1. (010) Ca1 Zn1 surface in Cmcm, no. 63: RPBE ΔE_ads of undissociated N₂ at the RPBE level -0.14 eV
2. NbSi in Cmcm, (111) surface: RPBE ΔE_ads of undissociated N₂ at the RPBE level -0.28 eV
3. (0001) niobium indium carbide MAX phase surface in P6₃/mmc, no. 194: RPBE ΔE_ads of undissociated N₂ at the RPBE level -1.33 eV
4. (001) C1 Nb1 Ti2 surface in C2/m, no. 12: RPBE ΔE_ads of undissociated N₂ at the RPBE level -2.56 eV
5. FeCo4 in I4/m, (310) surface: RPBE ΔE_ads of undissociated N₂ at the RPBE level -0.14 eV
6. (10-10) Hf3 N2 Sn1 surface in P6₃/mmc, no. 194: RPBE ΔE_ads of undissociated N₂ at the RPBE level -0.65 eV
7. Ac2TlGe2 in P4/mbm, (110) surface: RPBE ΔE_ads of undissociated N₂ at the RPBE level -0.37 eV
8. WMo in Cmmm, (010) surface: RPBE ΔE_ads of undissociated N₂ at the RPBE level -0.88 eV
9. (10-10) Ag5 Ba1 surface in P6/mmm, no. 191: RPBE ΔE_ads of undissociated N₂ at the RPBE level -0.09 eV
10. (101) Sr1 Zn1 surface in Pnma, no. 62: RPBE ΔE_ads of undissociated N₂ at the RPBE level -0.11 eV
11. (131) Ga2 Zr1 surface in Cmmm, no. 65: RPBE ΔE_ads of undissociated N₂ at the RPBE level -0.44 eV
12. (110) CsCl-type NdZn surface: RPBE ΔE_ads of undissociated N₂ at the RPBE level -0.27 eV
13. ZrCoGa in P-62m, (11-21) surface: RPBE ΔE_ads of undissociated N₂ at the RPBE level -0.74 eV
14. (112) Al1 Fe1 Mn2 surface in Imm2, no. 44: RPBE ΔE_ads of undissociated N₂ at the RPBE level -0.44 eV
15. (01-15) N2 Sc1 Ti2 surface in R-3m, no. 166: RPBE ΔE_ads of undissociated N₂ at the RPBE level -2.23 eV
16. (10-10) Ge1 N2 Zr3 surface in P6₃/mmc, no. 194: RPBE ΔE_ads of undissociated N₂ at the RPBE level -0.42 eV
17. (11-20) Co3 Fe3 Si2 surface in R3m, no. 160: RPBE ΔE_ads of undissociated N₂ at the RPBE level -0.36 eV
18. (101) Cr3 Ni1 P4 surface in Pm, no. 6: RPBE ΔE_ads of undissociated N₂ at the RPBE level -0.14 eV
19. La2Rh2Au in Cmmm, (041) surface: RPBE ΔE_ads of undissociated N₂ at the RPBE level -0.12 eV
20. (010) In3 N2 Y7 surface in Cmmm, no. 65: RPBE ΔE_ads of undissociated N₂ at the RPBE level -0.29 eV
21. MnFeAl12 in Amm2, (111) surface: RPBE ΔE_ads of undissociated N₂ at the RPBE level -0.45 eV
22. (100) Ag8 Ca19 N7 surface in Fm-3m, no. 225: RPBE ΔE_ads of undissociated N₂ at the RPBE level -0.08 eV
23. Fe2Ga3 in P-3m1, (11-20) surface: RPBE ΔE_ads of undissociated N₂ at the RPBE level -0.33 eV
24. TiVO3 in R-3, (01-12) surface: RPBE ΔE_ads of undissociated N₂ at the RPBE level -0.41 eV